Calculated properties

Task: estimate the r2SCAN+rVV10 result for SiTe<sub>2</sub> (space group I-42d).
Answer: shear modulus μ 12.0 GPa, Young's modulus 30.0 GPa, Poisson's ratio (μ) 0.26, density 4.73 g/cm3, incompressibility K 19.5 GPa and universal anisotropy index A^U 5.1
As measured, SiTe2 (phase not stated) has a density of 4.39 g/cm³.

Task: estimate the r2SCAN result for KNaMnH9 (space group Pnma).
Answer: E<sub>form</sub> -0.17 eV per atom

Task: estimate the r2SCAN result for TiTaNi<sub>3</sub> (space group C2/m).
Answer: orbital-resolved DOS at E<sub>F</sub> for Ti 3d (eV⁻¹ per Ti atom) 0.64, orbital-resolved DOS at E<sub>F</sub> for Ta 5d (eV⁻¹ per Ta atom) 0.57 and orbital-resolved DOS at E<sub>F</sub> for Ni 3d (eV⁻¹ per Ni atom) 0.33

Q: What does r2SCAN give for AgCuSe4 (space group P2/c)?
A: The E<sub>form</sub> is -0.09 eV per atom.

Q: What does r2SCAN give for SrMgRh<sub>2</sub>Ge<sub>2</sub> (space group P4mm)?
A: The mean atoms-in-molecules (AIM) charge on Sr is 1.33 e, the mean atoms-in-molecules (AIM) charge on Mg is 1.30 e, the mean atoms-in-molecules (AIM) charge on Rh is -0.76 e and the mean atoms-in-molecules (AIM) charge on Ge is -0.56 e.

Task: estimate the HSE06 result for NiGaCrO<sub>4</sub> (space group Imma).
Answer: max abs(m) in Cr atomic spheres 2.46 Bohr magnetons and max abs(m) in Ni atomic spheres 1.70 Bohr magnetons

Q: What does r2SCAN give for Hf3CoBi (space group P21/m)?
A: The number of electrons in occupied 6p states per Bi atom is 3.6 and the occupied Bi 6p band centre relative to E<sub>F</sub> is -3.49 eV.

Task: estimate the r2SCAN result for Cd2ZnPuO6 (space group R3).
Answer: bulk/shear modulus ratio 3.58, longitudinal sound velocity 4.78 km/s, transverse speed of sound 2.16 km/s, mean sound speed 2.43 km/s, Debye temperature θ<sub>D</sub> 311 K and minimum lattice thermal conductivity 0.93 W m⁻¹ K⁻¹

Task: estimate the r2SCAN result for Ti<sub>5</sub>Al<sub>2</sub>Sn (space group I4/mcm).
Answer: density of states at the Fermi energy including spin-orbit interaction 0.77 per eV per atom

Q: What does r2SCAN+rVV10 give for Cs<sub>3</sub>TaTe<sub>4</sub> (space group I-43m)?
A: The calculated direct gap E<sub>g</sub>^dir is 1.79 eV and the calculated band gap including spin-orbit coupling is 1.64 eV.

Task: estimate the r2SCAN result for Sc<sub>5</sub>TiRu<sub>6</sub> (space group Immm).
Answer: absorption cross section per unit volume of a small sphere in water from 400 to 700 nm 12 μm²/μm³ and absorption cross section per unit volume of a small sphere in water from 700 to 1350 nm 10 μm²/μm³

Task: estimate the r2SCAN+rVV10 result for LiSeH·H<sub>2</sub>O (space group C2/m).
Answer: electron effective mass m* 0.41 m₀

Task: estimate the r2SCAN result for HfCo<sub>12</sub>B<sub>6</sub> (space group R-3m).
Answer: volume 9.5 Å³ per atom

Q: What does r2SCAN+rVV10 give for Rb<sub>2</sub>NaPbBr<sub>5</sub> (space group Cmc2<sub>1</sub>)?
A: The calculated band-gap energy is 3.34 eV.

Q: What does r2SCAN give for CaAu<sub>2</sub>Zn (space group Pnma)?
A: The calculated band-gap energy is 0.00 eV.

Task: estimate the HSE06 result for Sm<sub>2</sub>Te<sub>2</sub>S (space group Cmcm) (remark: 4f levels left out).
Answer: calculated direct gap E<sub>g</sub>^dir 1.19 eV, calculated band gap including spin-orbit coupling 0.44 eV and calculated min. direct gap (incl. SOC) 1.13 eV

Q: What does r2SCAN+rVV10 give for Y<sub>6</sub>As<sub>2</sub>Te<sub>3</sub>S (space group C2/m)?
A: The density of states at the Fermi energy including spin-orbit interaction is 0.33 per eV per atom.

Task: estimate the r2SCAN result for Ti<sub>6</sub>VGa (space group Amm2).
Answer: shortest Ti–V distance 2.75 Å, distance between nearest titanium atoms 2.78 Å and shortest Ti–Ga distance 2.79 Å

Q: What does r2SCAN give for La<sub>4</sub>AuGa (space group P2<sub>1</sub>/m)?
A: The density of states at the Fermi energy is 0.96 per eV per atom.

Task: estimate the r2SCAN result for Ca<sub>2</sub>PdZn<sub>2</sub> (space group Immm).
Answer: volume 21.8 Å³ per atom

Task: estimate the r2SCAN result for Hf<sub>4</sub>Fe<sub>4</sub>Si<sub>7</sub> (space group I4/mmm).
Answer: density of states at the Fermi energy including spin-orbit interaction 0.35 per eV per atom and binding energy per atom relative to free atoms (SOC included) 5.64 eV per atom

Q: What does r2SCAN give for Mg<sub>6</sub>Pt<sub>5</sub>Ga (space group Immm)?
A: The mean atoms-in-molecules (AIM) basin volume for Mg is 5.4 Å3, the mean atoms-in-molecules (AIM) basin volume for Pt is 27.8 Å3 and the mean atoms-in-molecules (AIM) basin volume for Ga is 18.9 Å3.

Q: What does r2SCAN give for Sc<sub>2</sub>TaWC<sub>4</sub> (space group P2/m)?
A: The CIELAB lightness L* is 73, the redness (a*) is 0.00, the CIELAB yellow-blue coordinate b* is 4 and the C*<sub>ab</sub> is 4.

Q: What does r2SCAN give for CaLaGaGe (space group Amm2)?
A: The reflectivity for light of wavelength 450 nm is 51 %, the reflectivity for light of wavelength 550 nm is 45 %, the reflectivity for light of wavelength 633 nm is 43 % and the reflectivity for light of wavelength 650 nm is 44 %.

Q: What does r2SCAN give for BaMnFeAs2 (space group I-4m2)?
A: The size of the As NMR quadrupolar coupling C<sub>Q</sub> is 39.0 MHz and the highest zero-field quadrupole resonance frequency of the As nuclei is 21.5 MHz.

Q: What does r2SCAN give for CoPd<sub>2</sub>Pt (space group P4/mmm)?
A: The volume magnetization μ<sub>0M</sub> is 0.61 T and the spin polarisation at the Fermi level is -63 %.

Task: estimate the r2SCAN result for Ca4Ti3SnSi4O20 (space group P-1).
Answer: density of states effective mass for electrons 7.3 m₀, effective conduction band density of states (300 K) 5e+20 cm⁻³, ΔE to next CB 0.01 eV, hole effective mass m<sub>p</sub>* 4.9 m₀, density of states effective mass of holes 8.3 m₀ and effective valence band density of states (300 K) 6e+20 cm⁻³

Task: estimate the r2SCAN + spin-orbit coupling result for LiTlPbF<sub>4</sub> (space group P2<sub>1</sub>/m).
Answer: valence-band spin-splitting energy 0.00 meV, spin-splitting parameter α of the valence band 0.00 eV Å, conduction band spin-splitting energy 0.00 meV and conduction-band spin-splitting coefficient α 0.00 eV Å

Q: What does r2SCAN give for FeCu4Al5 (space group P4/mmm)?
A: The shortest Fe–Al distance is 2.47 Å and the shortest Cu–Al distance is 2.54 Å.

Q: What does r2SCAN+U give for K4PuO5 (space group P-1)?
A: The distance to the convex hull is 11 meV atom⁻¹ and the density is 4.50 g/cm3.

Q: What does r2SCAN+rVV10 shifted to the HSE06 gap give for Rb<sub>3</sub>La<sub>2</sub>PuTe<sub>6</sub> (space group C2/m)?
A: The n<sub>∞</sub> is 2.30, the optical dielectric constant is 5.28, the refractive index n (λ = 589 nm) is 2.47, the long-wavelength birefringence is 0.151, the optical anisotropy Δn (589 nm) is 0.230 and the direct absorption onset at α = 1 μm⁻¹ is 2.42 eV.

Task: estimate the r2SCAN result for HfTiMoAu (space group P4mm).
Answer: absorption cross section per unit volume of a small sphere in water from 400 to 700 nm 11 μm²/μm³ and absorption cross section per unit volume of a small sphere in water from 700 to 1350 nm 5.6 μm²/μm³